DD-RSH-CAM with spin-orbit coupling run on KBeSb in P-6m2 finished: calculated band gap = 1.4 eV